Calculated properties

crystal; symmetry; system; method; remark; result
reaction Al(N(CH3)2)2* + CuI* → Al(N(CH3)2)2I* + Cu* on Al/Cu-terminated θ-CuAl2(101); -; -; RPBE//rev-vdW-DF2; the surface itself rearranges; activation energy relative to the separately adsorbed reactants 0.16 eV
the aqueous equilibrium [Zr(OH)4(H2O)2] + C5H9NO4 ⇌ [Zr(C5H8NO4)(OH)3(H2O)] + 2 H2O; -; ligand, in any protonation state: L-glutamate; r²SCAN-D4/SMD//B3LYP-D4 with 12 explicit outer waters; not checked against measurements, and ωB97M-V/SMD's mean absolute error on binding constants is 2.5 log units; log_10 K (25 °C) 4.5
amorphous multicomponent oxide with In, Ga and Zn cations in a mole ratio of 5:1:6; -; "In atom (bonded to 6 O; to 5 O without the defect; 2.88 Å from the defect) at interstitial H (charge -1; as a hydroxyl; nearest metals Zn at 2.2 Å, Zn at 2.4 Å, In at 2.5 Å, Zn at 2.7 Å and In at 2.7 Å)"; DFT (r2SCAN); "not checked against measurements; a learned potential made the glass; it may ionize in a larger cell; metals trap two of the electrons, and in HSE06 such forms are almost never as stable as charge +1; without the cell's charged background, about 0.2 eV higher per unit of positive charge; with the core hole its sign may differ"; "initial-state In 1s core-level binding energy shift relative to the In average in the defect-free film -0.04 eV; In 1s BE shift (initial state only, same atom, defective minus pristine) 0.12 eV"
O vacancy occupied by a single H atom in amorphous In-Ga-Sn-O (In:Ga:Sn = 1:1:1); -; E_F at the CBM, chemical potentials referenced to ½O2 and ½H2; HISS; "a learned potential made the glass; not checked against measurements"; standard deviation of the site-dependent formation energy for the charge state q = +1 0.28 eV
a-InGaO (In:Ga = 1:1); -; "O atom (bonded to 2 In and 1 Ga; 3.51 Å from the defect) at interstitial H (charge -1; as H on metal; nearest metals In at 1.8 Å, In at 2.2 Å, In at 2.5 Å, Ga at 3.0 Å and Ga at 3.2 Å)"; HSE06 on r²SCAN geometries; "such values missed their lab check; a learned potential made the glass; usually not the lowest form at this charge"; oxygen-17 quadrupolar coupling C_Q 4.79 MHz
bare WC(0001), ending in W; -; recoil ejection of W from the surface, PKA: outermost W with 3 W–C bonds to the surface, E_PKA = 13.21 eV, direction: outward normal, cell: 0.88 nm², temperature: 0 K, one trajectory; r²SCAN molecular dynamics; -; "site-projected magnetic moment of the W (atomic spheres) at 173.84 fs 4.38 μB; site-projected magnetic moment of the W (atomic spheres) at 231.03 fs 4.48 μB; site-projected magnetic moment of the W (atomic spheres) at 303.81 fs 4.51 μB"
5-atom zinc nucleus on the surface of monolayer MoS2; -; without surface reaction; DFT-PBEsol; "the same calculation in r2SCAN+rVV10 missed its lab check; a larger cell may hold a lower, longer shape"; energy change on going from the flat-lying to the heaped or upright form 0.14 eV
InAs; F-43m; under a constant hydrostatic pressure of 4 GPa, in shear on (111) along [11-2], other stresses relaxed, stress and strain counted from the hydrostatic state; DFT (r2SCAN); -; "strain enthalpy ΔH at shear strain γ = 21% 60.3 meV/atom; strain enthalpy ΔH at shear strain γ = 24.5% 77.7 meV/atom; strain enthalpy ΔH at shear strain γ = 28% 96.0 meV/atom; strain enthalpy ΔH at shear strain γ = 31.5% 114.7 meV/atom; strain enthalpy ΔH at shear strain γ = 35% 133.4 meV/atom; strain enthalpy ΔH at shear strain γ = 38.5% 151.3 meV/atom"
polar orthorhombic HfO2 (space group Pca2_1) with 3.12% of the cations replaced by Mg and 3.12% by W; -; no applied stress, Hf30MgWO64 quasirandom supercell (one configuration), homogeneous reversal via polar-spacer layer interchange; HSE06 on r²SCAN+rVV10 geometries; -; calculated bandgap (at the transition state) 4.36 eV
C (carbon); Fd-3m, No. 227; C_i at the undissociated 60° dislocation core, Burgers vector 1/2⟨110⟩, line along ⟨110⟩, glide plane (111), core structure: glide set, with a 5/7 ring and its core atoms paired along the line, one defect per 10.1 Å of line; DFT (r2SCAN); not checked against measurements; "+1/0 charge-state transition energy at the dislocation core, referenced to the bulk valence band edge 0.40 eV; 0/-1 charge-state transition energy at the dislocation core, referenced to the bulk valence band edge 2.55 eV; (+1/0) transition level above the bulk valence band maximum for the defect in bulk material 0.61 eV; (0/-1) transition level above the bulk valence band maximum for the defect in bulk material 3.69 eV"
antipolar Pbca-ZrO2 with 3.12% of the host cations replaced by zinc and 1.56% of the oxygen sites left vacant to compensate; -; lattice-matched to the polar phase's (001) plane under +2% biaxial strain, own minimum-energy orientation, cation disorder from a single Zr31ZnO63 SQS; r²SCAN+rVV10; not checked against measurements; relative energy with respect to the ferroelectric Pca2_1 film -17.2 meV per formula unit
low-cristobalite SiO2(101) (single-silanol coverage: 4.9 nm⁻²); -; "band of the bend of OH bonded to Si (mixed with the Si-O stretch of OH bonded to Si; 2 modes per cell) at the reacting site before the step O-SiMe3* + GaMe3 → O-GaMe2* + SiMe4 (earlier: SiMe3(NMe2) binds at O-H and loses NMe2 as HNMe2), computational cell 1.6 nm² in area"; rev-vdW-DF2; not checked against measurements; integrated IR absorption intensity per cell, polarised along the surface normal 210 km/mol
bilayer of HfSSe (Se-Hf-S from the bottom) on GaSe with its upper layer shifted 7/12 of the cell's long diagonal from AbbA AcB stacking; -; stacking letters from the bottom up, uppercase anions and lowercase cations, common strained lattice, AbbA BaC at a shift of 1/3; r²SCAN+rVV10; not checked against measurements; "sliding energy relative to the AbbA BaC registry 0.04 meV per unit cell; interlayer distance between facing atomic planes 3.278 Å; out-of-plane potential difference (top minus bottom, in vacuum) 10.3 mV"
4H-SiC; P63mc; C on Si's site next to interstitial F, on the hexagonal site of Si, net spin 0 μB at charge +1 and 1 μB at charge 0; HISS + one-dimensional multiphonon theory with HSE06 coupling; "one charge is never the lowest (negative U); other routes probably dominate; such values missed their lab check badly, and real capture can be far faster"; direct NMP hole capture cross section, 300 K, charge state 0 1.1e-20 cm²
gaseous TiCp(NMe2); -; name: (cyclopentadienyl)(dimethylamido)titanium; G0W0@ωB97X-D3(BJ)//ωB97X-D3(BJ); not checked against measurements; "ionisation energy of occupied level 1, counted from the highest, degenerate levels grouped 5.8 eV; ionisation energy of occupied level 2, counted from the highest, degenerate levels grouped 6.5 eV; ionisation energy of occupied level 3, counted from the highest, degenerate levels grouped 7.9 eV; ionisation energy of occupied level 4, counted from the highest, degenerate levels grouped 8.8 eV; ionisation energy of occupied level 5, counted from the highest, degenerate levels grouped 8.9 eV; ionisation energy of occupied level 6, counted from the highest, degenerate levels grouped 10.5 eV"
In2O3 with an amorphous structure; -; In atom (bonded to 5 O at 2.00 to 2.25 Å), quenched structure 7, no defects; LAK on r²SCAN geometries; "such values missed their lab check, which had only other elements; a learned potential made the glass; the sign means little, as η is near 1"; C_Q (e²qQ/h) of ¹¹⁵In 239 MHz
surface reaction NbBr5* → NbBr4* + Br* over Si-terminated NbSi2(10-12) with a preadsorbed Br density of 6.5 per nm²; -; slab area 1.53 × 10⁻¹⁴ cm² per cell; optB88-vdW//rev-vdW-DF2; "the same calculation in rev-vdW-DF2 missed its lab check on clean surfaces' barriers; the surface itself rearranges; the barrier may be far too high, as the top wasn't joined to the reactant; any barrier to entering the layer is left out; no saddle, as the path falls straight to the products"; maximum energy along the proposed reaction path, relative to the gas-phase reactant -0.28 eV
BSG dielectric containing four boron atoms per 15 silicon atoms (represented by Si30B8O72); -; reaction B-O + H2 → B-H + H-O of one molecule with one B-O bond, one low-TS site: 1.37 Å B–O bond, target B with 3 O nearest neighbours, departing O with 1 B and 1 Si nearest neighbours at an angle of 125° to the bond, at the saddle point; r²SCAN+rVV10; "the glass is a bond-switching model; the attacked bond doesn't fully break"; "imaginary wavenumber ν̃‡ with the spectator glass atoms fixed 1334 cm-1; B···O separation of the attacked centre and the leaving atom 1.59 Å; internuclear distance r between the target boron and the molecule's hydrogen atom that attacks it 1.35 Å; attacking hydrogen–transferred hydrogen separation 1.08 Å; d(O_leaving–H_transferred) 1.18 Å"
Si monovacancy in the vicinity of the Si0.75Ge0.25(001)/SiO2 interface with Si0.75Ge0.25 biaxially strained to the Si lattice parameter; -; d_int = 3.5 Å (in Si0.75Ge0.25, from interface #1); hybrid DFT (HSE06); "one site in one model; a metastable level; the defect moves or rebonds away from this site; a nearby site is lower; a lower state of another sort isn't counted; this method missed its lab check"; +2/+1 CTL relative to the Si0.75Ge0.25 VBM 0.00 eV
GaNi (100); Pm-3m, No. 221; relaxed 1×1 slab with Ga and Ni terminations, thickness 17.3 Å, interlayer spacing at the cut 1.44 Å, outermost Ga of the Ga-terminated surface; DFT (r2SCAN); r2SCAN probably overstates the clean faces' magnetism; "atomic displacement along the outward surface normal from the bulk-truncated position 0.02 Å; in-plane displacement from the bulk position 0.00 Å; q_Bader 0.19 e; d_min(Ga-Ni) 2.493 Å"
aqueous Si–N cleavage of the Si(NHSiH3)(NH2)2-NH2 cluster model of SiN_x with water as the reactant and NH3 as the promoter; -; associative pathway, 3 additional explicit waters, etchant concentration 1 mol/L; r²SCAN-D4/SMD//B3LYP-D4; "this method missed its lab check; ωB97M-V's Si-N barriers are far below those from measured etch rates"; "ΔG‡ at 25 °C (maximum rise in G from the reactants or any prior minimum) 50.1 kJ mol⁻¹; log10 of the Eyring rate constant per bond (s⁻¹) at 25 °C and 1 M etchant 4.0"
monoclinic ZrO2; P21/c; Y on Zr's site, net spin 1 μB at charge 0 and 0 μB at charge -1; DD-r²SCAN; "the same atoms are lower as another defect; the host itself traps this carrier about as well"; "(0/−1) charge transition level above the VBM 0.93 eV; (0/−1) charge transition level below the CBM 5.08 eV"
bond-breaking step CH3CH2I* → C2H5* + I* on oxygen-precovered ruthenium (0001), 9.8 O nm⁻²; -; slab area 1.02 × 10⁻¹⁴ cm² per cell; rev-vdW-DF2; "this method missed its lab check on clean surfaces' barriers; a structure isn't fully relaxed; any barrier to entering the layer is left out"; apparent activation barrier, referenced to the gas-phase reactant -0.53 eV
InGaZnO4 (IGZO); -; O recoil, layered Ga/Zn-ordered structure (b < a < c), PKA bonded to 2 Ga and 2 Zn, 182-atom supercell, 0 K, recoil about 3° off a bond axis, directed away from that neighbour, 62° from aiming at any bonded neighbour, 102° from the c axis, passing 1.0 Å from the O atom 4.2 Å ahead, one trajectory after a 15.7 eV recoil; RPBE on r²SCAN geometries; not checked against measurements; stored energy E_stored of the displacement damage after structural relaxation 5.48 eV
amorphous-phase Al2SiO5; -; one Kr atom, most stable site in a single supercell, center 2.91 Å from the nearest unperturbed host atom, shortest guest–host distance d(Kr–O) = 3.01 Å, static; r²SCAN+rVV10; a learned potential made the glass; "highest harmonic eigenfrequency of the guest with the glass immobilised 90 cm-1; 2nd highest harmonic vibrational wavenumber of the guest in the rigid glass 60 cm-1; 3rd highest harmonic frequency of the guest (host atoms fixed) 50 cm-1"
gaseous W(CO)4(thf); -; name: tetracarbonyl(tetrahydrofuran)tungsten; B2GP-PLYP-D3(BJ)//ωB97X-D3(BJ); not checked against measurements; "first vertical ionization energy 7.40 eV; adiabatic IE 7.22 eV; vertical electron affinity 0.69 eV; adiabatic electron affinity 1.03 eV; vertical detachment energy (VDE) of the anion 1.48 eV"
zinc blende Zn0.67Mg0.33O doped with Sc on 4.17% of cation sites, charge-compensated by cation vacancies on 2.08% of cation sites; -; stress-free, Zn29Mg16Sc2O48 SQS supercell, one configuration; r²SCAN+rVV10; not checked against measurements; relative energy (wurtzite phase = 0) 44.2 meV per formula unit
the reaction HfCpNCl* → HfCpCl* + N* on Hf/N-terminated HfN(100); -; -; RPBE//rev-vdW-DF2; -; energy barrier for the surface reaction from the adsorbed initial state 2.66 eV
HfSiO4 (hafnium silicate); I4_1/amd, No. 141; substitutional antimony impurity at the hafnium site (Sb_Hf), charge 0, spin 1/2, about D2d symmetry, nucleus: O with 1 Si at 1.63 Å, 1 Sb at 2.15 Å and 1 Hf at 2.23 Å, 2.15 Å from the atom with the most spin, mean of 4 alike; r²SCAN on HSE06 geometries; this charge is never the stable one; Voronoi atomic spin population ρ 0.085 electrons
gas-phase dissociative electron attachment e⁻ + MnCp(C2H4)(CO)2 → Mn(C2H4)(CO)2 + Cp⁻; -; -; PBE0-D3(BJ)//ωB97X-D3(BJ); "not checked against measurements; the double hybrid and the other functionals disagree"; 0 K thermochemical limit for the reaction 1.63 eV
short-circuit capacitor model of (001) ZrO2 in the monoclinic P21/c structure, contacted on both sides by IrO2(100) with O termination; -; 8 cation planes thick, clamped to the polar phase's lattice, twofold axis a along the polar phase's long axis, rutile IrO2 strained to fit the film, single domain, at the wider of its two interfaces; r²SCAN+rVV10; "not checked against measurements; an electrode reconstructed; the film reconstructed here"; "area-normalised count of contacts from film zirconium to electrode iridium 13.8 per nm²; shortest distance from a film zirconium atom to an electrode iridium atom 2.75 Å; ⟨d⟩ of Zr(film)–Ir(electrode) contacts 3.30 Å"
bare rutile SnO2(110); -; ordered monolayer of the phosphonic acid C11H25O4P (R-PO(OH)2 → RPO3H* + H*, R = 11-hydroxyundecyl, H* on a surface anion), packing density 2.33 molecules/nm², 1 per supercell; rev-vdW-DF2; "this kind of calculation missed its lab check; sensitive to the slab's thickness; such tilts were far too large; protons moved, so the layer isn't quite the equation's product"; angle between the chain axis and the surface normal 66 degrees